Relaxed structures from a DFT study of AlCpI adsorbed on Al-terminated NiAl(100)

They can include metastable forms and reference structures, such as a clean host or a free molecule. Learned potentials proposed many of the starting structures, and made any amorphous part.

A slab (Al49C5H5INi36), relaxed in rev-vdW-DF2 with the first 48 atoms held:
96
Lattice="10.3862 0 0 -3.9947 9.5872 0 0 0 27.5" pbc="T T F"
Al 1.997 0.4 6
Al 5.992 1.198 6
Al -0.399 1.997 6
Al 3.595 2.796 6
Al 7.59 3.595 6
Al 1.198 4.394 6
Al 5.193 5.193 6
Al -1.198 5.992 6
Al 2.796 6.791 6
Al 6.791 7.59 6
Al 0.399 8.389 6
Al 4.394 9.188 6
Ni 0 0 7.44
Ni 3.995 0.799 7.44
Ni 7.989 1.598 7.44
Ni 1.598 2.397 7.44
Ni 5.593 3.196 7.44
Ni -0.799 3.995 7.44
Ni 3.196 4.794 7.44
Ni 7.19 5.593 7.44
Ni 0.799 6.392 7.44
Ni 4.794 7.19 7.44
Ni -1.598 7.989 7.44
Ni 2.397 8.788 7.44
Al 1.997 0.4 8.881
Al 5.992 1.198 8.881
Al -0.399 1.997 8.881
Al 3.595 2.796 8.881
Al 7.59 3.595 8.881
Al 1.198 4.394 8.881
Al 5.193 5.193 8.881
Al -1.198 5.992 8.881
Al 2.796 6.791 8.881
Al 6.791 7.59 8.881
Al 0.399 8.389 8.881
Al 4.394 9.188 8.881
Ni 0 0 10.321
Ni 3.995 0.799 10.321
Ni 7.989 1.598 10.321
Ni 1.598 2.397 10.321
Ni 5.593 3.196 10.321
Ni -0.799 3.995 10.321
Ni 3.196 4.794 10.321
Ni 7.19 5.593 10.321
Ni 0.799 6.392 10.321
Ni 4.794 7.19 10.321
Ni -1.598 7.989 10.321
Ni 2.397 8.788 10.321
Al 7.625 3.584 11.743
Al 1.992 0.464 11.768
Al 5.989 1.161 11.751
Al -0.375 2.017 11.794
Al 3.571 2.806 11.788
Al 1.197 4.375 11.788
Al 5.157 5.176 11.751
Al -1.194 6.005 11.772
Al 2.799 6.781 11.765
Al 6.768 7.595 11.757
Al 0.407 8.391 11.782
Al 4.415 9.173 11.77
Ni 5.641 3.128 13.136
Ni 7.147 5.547 13.124
Ni -1.638 8.091 13.146
Ni 7.993 1.582 13.166
Ni 0.83 6.358 13.185
Ni 2.447 8.739 13.249
Ni 0.045 0.027 13.27
Ni 3.982 0.817 13.273
Ni -0.756 4.04 13.314
Ni 3.125 4.826 13.289
Ni 4.751 7.13 13.281
Ni 1.581 2.504 13.451
Al 6.018 1.166 14.588
Al -0.465 2.002 14.639
Al 3.674 2.838 14.61
Al 7.583 3.574 14.574
Al 5.228 5.105 14.556
Al -1.329 6.043 14.563
Al 6.782 7.539 14.558
Al 0.429 8.385 14.604
Al 4.437 9.206 14.599
Al 2.014 0.422 14.675
Al 2.8 6.837 14.762
Al 1.116 4.518 14.904
H 3.753 5.578 16.681
C 2.791 6.14 16.694
Al -0.531 7.192 16.682
C 1.56 5.189 16.829
H 1.867 4.26 17.356
I -2 9.46 17.425
C 0.629 5.963 17.813
C 2.701 7.064 17.841
H 3.485 7.779 18.101
H 0.006 5.321 18.453
C 1.521 6.932 18.495
H 1.212 7.528 19.358

A slab (Al49C5H5INi36), relaxed in rev-vdW-DF2 with the first 48 atoms held:
96
Lattice="10.3862 0 0 -3.9947 9.5872 0 0 0 27.5" pbc="T T F"
Al 1.997 0.4 6
Al 5.992 1.198 6
Al -0.399 1.997 6
Al 3.595 2.796 6
Al 7.59 3.595 6
Al 1.198 4.394 6
Al 5.193 5.193 6
Al -1.198 5.992 6
Al 2.796 6.791 6
Al 6.791 7.59 6
Al 0.399 8.389 6
Al 4.394 9.188 6
Ni 0 0 7.44
Ni 3.995 0.799 7.44
Ni 7.989 1.598 7.44
Ni 1.598 2.397 7.44
Ni 5.593 3.196 7.44
Ni -0.799 3.995 7.44
Ni 3.196 4.794 7.44
Ni 7.19 5.593 7.44
Ni 0.799 6.392 7.44
Ni 4.794 7.19 7.44
Ni -1.598 7.989 7.44
Ni 2.397 8.788 7.44
Al 1.997 0.4 8.881
Al 5.992 1.198 8.881
Al -0.399 1.997 8.881
Al 3.595 2.796 8.881
Al 7.59 3.595 8.881
Al 1.198 4.394 8.881
Al 5.193 5.193 8.881
Al -1.198 5.992 8.881
Al 2.796 6.791 8.881
Al 6.791 7.59 8.881
Al 0.399 8.389 8.881
Al 4.394 9.188 8.881
Ni 0 0 10.321
Ni 3.995 0.799 10.321
Ni 7.989 1.598 10.321
Ni 1.598 2.397 10.321
Ni 5.593 3.196 10.321
Ni -0.799 3.995 10.321
Ni 3.196 4.794 10.321
Ni 7.19 5.593 10.321
Ni 0.799 6.392 10.321
Ni 4.794 7.19 10.321
Ni -1.598 7.989 10.321
Ni 2.397 8.788 10.321
Al 2.002 0.371 11.746
Al 5.993 1.228 11.732
Al -0.38 2.012 11.74
Al 3.6 2.812 11.746
Al 4.39 9.165 11.73
Al 7.592 3.614 11.772
Al 1.174 4.432 11.805
Al 5.199 5.203 11.751
Al -1.186 5.983 11.84
Al 2.761 6.793 11.78
Al 6.808 7.561 11.77
Al 0.392 8.351 11.781
Ni 8.029 1.578 13.119
Ni 6.356 9.553 13.139
Ni 4.007 0.84 13.194
Ni 1.636 2.386 13.182
Ni 3.189 4.787 13.185
Ni 4.805 7.181 13.24
Ni 2.395 8.863 13.178
Ni 5.582 3.248 13.254
Ni -0.797 3.988 13.294
Ni 7.146 5.571 13.332
Ni -1.581 7.94 13.305
Ni 0.69 6.361 13.576
Al 1.939 0.399 14.524
Al 6.066 1.245 14.549
Al -0.401 1.931 14.549
Al 2.807 6.864 14.55
Al 7.601 3.51 14.618
Al 5.1 5.206 14.624
Al 6.774 7.629 14.624
Al 0.414 8.556 14.582
Al 4.385 9.196 14.599
Al 3.62 2.739 14.657
Al 1.249 4.226 14.693
Al -1.36 5.908 14.873
Al 0.682 6.397 16.369
C 3.321 3.385 16.564
C 1.882 3.995 16.666
C 4.203 4.565 16.869
H 5.286 4.477 17.035
H 1.173 3.309 17.154
H 3.502 2.57 17.292
C 3.478 5.634 17.348
I 0.444 8.966 17.344
C 2.035 5.335 17.431
H 3.924 6.559 17.724
H 1.701 5.35 18.489

A slab (Al49C5H5INi36), relaxed in rev-vdW-DF2 with the first 48 atoms held:
96
Lattice="10.3862 0 0 -3.9947 9.5872 0 0 0 27.5" pbc="T T F"
Al 1.997 0.4 6
Al 5.992 1.198 6
Al -0.399 1.997 6
Al 3.595 2.796 6
Al 7.59 3.595 6
Al 1.198 4.394 6
Al 5.193 5.193 6
Al -1.198 5.992 6
Al 2.796 6.791 6
Al 6.791 7.59 6
Al 0.399 8.389 6
Al 4.394 9.188 6
Ni 0 0 7.44
Ni 3.995 0.799 7.44
Ni 7.989 1.598 7.44
Ni 1.598 2.397 7.44
Ni 5.593 3.196 7.44
Ni -0.799 3.995 7.44
Ni 3.196 4.794 7.44
Ni 7.19 5.593 7.44
Ni 0.799 6.392 7.44
Ni 4.794 7.19 7.44
Ni -1.598 7.989 7.44
Ni 2.397 8.788 7.44
Al 1.997 0.4 8.881
Al 5.992 1.198 8.881
Al -0.399 1.997 8.881
Al 3.595 2.796 8.881
Al 7.59 3.595 8.881
Al 1.198 4.394 8.881
Al 5.193 5.193 8.881
Al -1.198 5.992 8.881
Al 2.796 6.791 8.881
Al 6.791 7.59 8.881
Al 0.399 8.389 8.881
Al 4.394 9.188 8.881
Ni 0 0 10.321
Ni 3.995 0.799 10.321
Ni 7.989 1.598 10.321
Ni 1.598 2.397 10.321
Ni 5.593 3.196 10.321
Ni -0.799 3.995 10.321
Ni 3.196 4.794 10.321
Ni 7.19 5.593 10.321
Ni 0.799 6.392 10.321
Ni 4.794 7.19 10.321
Ni -1.598 7.989 10.321
Ni 2.397 8.788 10.321
Al -0.372 1.996 11.748
Al 2.019 0.403 11.783
Al 5.958 1.219 11.762
Al 3.572 2.797 11.785
Al 7.572 3.621 11.772
Al 1.21 4.382 11.775
Al 5.192 5.212 11.788
Al -1.219 5.977 11.768
Al 2.803 6.797 11.769
Al 6.799 7.566 11.785
Al 0.405 8.402 11.761
Al 4.409 9.15 11.757
Ni 7.999 1.583 12.999
Ni -0.797 3.965 13.209
Ni 0.776 6.388 13.193
Ni -1.543 7.968 13.203
Ni 2.401 8.836 13.193
Ni -3.99 9.584 13.203
Ni 4.038 0.813 13.315
Ni 1.528 2.354 13.31
Ni 5.562 3.231 13.266
Ni 3.203 4.841 13.277
Ni 4.805 7.211 13.339
Ni 7.16 5.528 13.36
Al 2.002 0.353 14.625
Al 3.549 2.804 14.59
Al 1.184 4.406 14.606
Al -1.194 5.959 14.61
Al 2.749 6.845 14.592
Al 6.849 7.617 14.601
Al 0.429 8.378 14.618
Al 6.08 1.234 14.678
Al -0.489 1.961 14.677
Al 7.624 3.485 14.681
Al 5.17 5.2 14.719
Al 4.381 9.251 14.666
Al 8.014 1.51 16.634
I 4.976 5.186 17.329
C 7.43 0.298 18.547
C 8.845 0.41 18.545
H 2.87 8.96 18.47
H 5.553 9.17 18.461
C 6.883 1.611 18.603
C 9.18 1.79 18.6
H 5.828 1.873 18.593
H -0.202 2.207 18.584
C 7.967 2.537 18.637
H 7.875 3.62 18.664

A slab (Al49C5H5INi36), relaxed in rev-vdW-DF2 with the first 48 atoms held:
96
Lattice="10.3862 0 0 -3.9947 9.5872 0 0 0 27.5" pbc="T T F"
Al 1.997 0.4 6
Al 5.992 1.198 6
Al -0.399 1.997 6
Al 3.595 2.796 6
Al 7.59 3.595 6
Al 1.198 4.394 6
Al 5.193 5.193 6
Al -1.198 5.992 6
Al 2.796 6.791 6
Al 6.791 7.59 6
Al 0.399 8.389 6
Al 4.394 9.188 6
Ni 0 0 7.44
Ni 3.995 0.799 7.44
Ni 7.989 1.598 7.44
Ni 1.598 2.397 7.44
Ni 5.593 3.196 7.44
Ni -0.799 3.995 7.44
Ni 3.196 4.794 7.44
Ni 7.19 5.593 7.44
Ni 0.799 6.392 7.44
Ni 4.794 7.19 7.44
Ni -1.598 7.989 7.44
Ni 2.397 8.788 7.44
Al 1.997 0.4 8.881
Al 5.992 1.198 8.881
Al -0.399 1.997 8.881
Al 3.595 2.796 8.881
Al 7.59 3.595 8.881
Al 1.198 4.394 8.881
Al 5.193 5.193 8.881
Al -1.198 5.992 8.881
Al 2.796 6.791 8.881
Al 6.791 7.59 8.881
Al 0.399 8.389 8.881
Al 4.394 9.188 8.881
Ni 0 0 10.321
Ni 3.995 0.799 10.321
Ni 7.989 1.598 10.321
Ni 1.598 2.397 10.321
Ni 5.593 3.196 10.321
Ni -0.799 3.995 10.321
Ni 3.196 4.794 10.321
Ni 7.19 5.593 10.321
Ni 0.799 6.392 10.321
Ni 4.794 7.19 10.321
Ni -1.598 7.989 10.321
Ni 2.397 8.788 10.321
Al 2.016 0.366 11.742
Al -0.415 2.009 11.721
Al 1.198 4.397 11.746
Al 2.789 6.806 11.746
Al 4.38 9.185 11.741
Al 5.994 1.21 11.776
Al 3.602 2.792 11.768
Al 7.591 3.604 11.783
Al 5.232 5.202 11.765
Al -1.217 5.982 11.778
Al 6.8 7.571 11.773
Al 0.383 8.397 11.776
Ni 0.001 0.025 13.148
Ni 1.575 2.333 13.118
Ni 3.257 4.846 13.131
Ni 8.04 1.601 13.229
Ni 5.556 3.239 13.228
Ni 0.797 6.417 13.175
Ni 4.758 7.173 13.205
Ni 2.369 8.77 13.23
Ni 3.995 0.78 13.313
Ni -0.789 3.969 13.31
Ni 7.201 5.586 13.347
Ni -1.6 7.955 13.344
Al 1.281 4.35 14.496
Al 4.399 9.175 14.529
Al 1.955 0.399 14.588
Al 6.037 1.226 14.578
Al -0.364 1.978 14.592
Al 3.555 2.762 14.629
Al 7.562 3.562 14.623
Al -1.111 5.95 14.638
Al 6.726 7.625 14.579
Al 5.18 5.212 14.738
Al 2.776 6.812 14.694
Al 0.41 8.402 14.71
Al 3.237 4.593 16.425
C 0.773 7.75 16.607
C 2.194 7.109 16.69
I 0.711 1.172 17.044
C -0.125 6.605 16.979
H -1.211 6.707 17.107
H 2.941 7.794 17.121
H 0.641 8.589 17.32
C 0.58 5.55 17.499
C 2.033 5.809 17.53
H 0.12 4.646 17.909
H 2.406 5.851 18.572

A slab (Al49C5H5INi36), relaxed in rev-vdW-DF2 with the first 48 atoms held:
96
Lattice="10.3862 0 0 -3.9947 9.5872 0 0 0 27.5" pbc="T T F"
Al 1.997 0.4 6
Al 5.992 1.198 6
Al -0.399 1.997 6
Al 3.595 2.796 6
Al 7.59 3.595 6
Al 1.198 4.394 6
Al 5.193 5.193 6
Al -1.198 5.992 6
Al 2.796 6.791 6
Al 6.791 7.59 6
Al 0.399 8.389 6
Al 4.394 9.188 6
Ni 0 0 7.44
Ni 3.995 0.799 7.44
Ni 7.989 1.598 7.44
Ni 1.598 2.397 7.44
Ni 5.593 3.196 7.44
Ni -0.799 3.995 7.44
Ni 3.196 4.794 7.44
Ni 7.19 5.593 7.44
Ni 0.799 6.392 7.44
Ni 4.794 7.19 7.44
Ni -1.598 7.989 7.44
Ni 2.397 8.788 7.44
Al 1.997 0.4 8.881
Al 5.992 1.198 8.881
Al -0.399 1.997 8.881
Al 3.595 2.796 8.881
Al 7.59 3.595 8.881
Al 1.198 4.394 8.881
Al 5.193 5.193 8.881
Al -1.198 5.992 8.881
Al 2.796 6.791 8.881
Al 6.791 7.59 8.881
Al 0.399 8.389 8.881
Al 4.394 9.188 8.881
Ni 0 0 10.321
Ni 3.995 0.799 10.321
Ni 7.989 1.598 10.321
Ni 1.598 2.397 10.321
Ni 5.593 3.196 10.321
Ni -0.799 3.995 10.321
Ni 3.196 4.794 10.321
Ni 7.19 5.593 10.321
Ni 0.799 6.392 10.321
Ni 4.794 7.19 10.321
Ni -1.598 7.989 10.321
Ni 2.397 8.788 10.321
Al 3.585 2.783 11.746
Al 5.201 5.208 11.746
Al 2.004 0.403 11.757
Al 5.995 1.195 11.779
Al -0.412 2.006 11.776
Al 7.594 3.593 11.779
Al 1.188 4.383 11.757
Al -1.194 5.98 11.791
Al 2.803 6.805 11.757
Al 6.791 7.582 11.757
Al 0.412 8.389 11.792
Al 4.381 9.196 11.776
Ni -3.992 9.585 13.124
Ni 3.981 0.781 13.246
Ni 1.567 2.363 13.228
Ni 5.554 3.222 13.185
Ni 3.204 4.788 13.158
Ni 7.199 5.612 13.245
Ni 0.819 6.378 13.193
Ni 4.814 7.232 13.228
Ni -1.623 8.007 13.18
Ni 8.019 1.578 13.293
Ni -0.798 3.965 13.303
Ni 2.425 8.799 13.302
Al 5.969 1.236 14.595
Al 3.573 2.81 14.558
Al 7.546 3.602 14.595
Al 1.234 4.395 14.575
Al 5.171 5.208 14.559
Al 2.81 6.758 14.575
Al 2.014 0.392 14.681
Al -1.169 5.986 14.685
Al 6.805 7.577 14.681
Al 0.417 8.363 14.691
Al -0.382 1.981 14.754
Al 4.417 9.177 14.754
C -0.086 0.997 16.524
C 5.438 9.284 16.524
C 1.392 0.504 16.612
C 6.462 8.109 16.612
Al -1.016 7.601 16.868
H 2.035 1.216 17.155
H 6.052 7.241 17.156
C -2.661 8.698 17.262
H -0.347 1.633 17.388
H 4.751 9.28 17.388
H -2.793 8.786 18.363
I 0.454 6.562 18.677

A slab (Al49C5H5INi36), relaxed in rev-vdW-DF2 with the first 48 atoms held:
96
Lattice="10.3862 0 0 -3.9947 9.5872 0 0 0 27.5" pbc="T T F"
Al 1.997 0.4 6
Al 5.992 1.198 6
Al -0.399 1.997 6
Al 3.595 2.796 6
Al 7.59 3.595 6
Al 1.198 4.394 6
Al 5.193 5.193 6
Al -1.198 5.992 6
Al 2.796 6.791 6
Al 6.791 7.59 6
Al 0.399 8.389 6
Al 4.394 9.188 6
Ni 0 0 7.44
Ni 3.995 0.799 7.44
Ni 7.989 1.598 7.44
Ni 1.598 2.397 7.44
Ni 5.593 3.196 7.44
Ni -0.799 3.995 7.44
Ni 3.196 4.794 7.44
Ni 7.19 5.593 7.44
Ni 0.799 6.392 7.44
Ni 4.794 7.19 7.44
Ni -1.598 7.989 7.44
Ni 2.397 8.788 7.44
Al 1.997 0.4 8.881
Al 5.992 1.198 8.881
Al -0.399 1.997 8.881
Al 3.595 2.796 8.881
Al 7.59 3.595 8.881
Al 1.198 4.394 8.881
Al 5.193 5.193 8.881
Al -1.198 5.992 8.881
Al 2.796 6.791 8.881
Al 6.791 7.59 8.881
Al 0.399 8.389 8.881
Al 4.394 9.188 8.881
Ni 0 0 10.321
Ni 3.995 0.799 10.321
Ni 7.989 1.598 10.321
Ni 1.598 2.397 10.321
Ni 5.593 3.196 10.321
Ni -0.799 3.995 10.321
Ni 3.196 4.794 10.321
Ni 7.19 5.593 10.321
Ni 0.799 6.392 10.321
Ni 4.794 7.19 10.321
Ni -1.598 7.989 10.321
Ni 2.397 8.788 10.321
Al 3.58 2.769 11.74
Al 7.598 3.591 11.74
Al 5.208 5.212 11.734
Al 1.976 0.406 11.781
Al 5.989 1.181 11.758
Al -0.4 1.994 11.768
Al 1.203 4.393 11.755
Al -1.187 5.994 11.753
Al 2.799 6.795 11.762
Al 6.779 7.61 11.771
Al 0.408 8.39 11.761
Al 4.39 9.19 11.803
Ni 5.572 3.195 13.121
Ni 3.247 4.763 13.139
Ni -1.596 7.992 13.124
Ni 3.971 0.752 13.235
Ni -0.796 4.025 13.229
Ni 7.222 5.616 13.188
Ni 0.782 6.425 13.239
Ni 4.808 7.206 13.25
Ni 10.371 0.002 13.343
Ni 7.978 1.602 13.253
Ni 1.599 2.38 13.283
Ni 2.359 8.773 13.283
Al 7.532 3.619 14.53
Al 1.259 4.421 14.544
Al 5.205 5.168 14.545
Al 5.959 1.24 14.578
Al -0.421 2.071 14.592
Al 3.623 2.791 14.567
Al 2.815 6.725 14.575
Al 2.009 0.382 14.713
Al -1.182 5.973 14.687
Al 6.818 7.526 14.662
Al 0.389 8.379 14.735
Al 4.29 9.162 14.727
C -1.44 6.893 16.48
C -0.598 8.216 16.511
C -2.922 7.35 16.609
C -1.647 9.372 16.64
Al 5.81 9.531 16.737
H 6.841 6.605 17.131
H 2.745 0.64 17.212
H -1.158 6.242 17.327
C -2.868 8.714 17.315
I -0.546 2.613 17.35
H 0.086 8.207 17.379
H -2.718 8.613 18.409
